Simulation summary

HSE06 trap levels in a multiphonon trap-assisted tunnelling and Tsu-Esaki device model predicts that F on a 3-fold site in a 3 nm HfO₂ film over a 1.6 nm SiO₂ interfacial layer with a +0.2 V dipole layer has a base-10 logarithm of the gate leakage current density in A·cm⁻² of -5.22.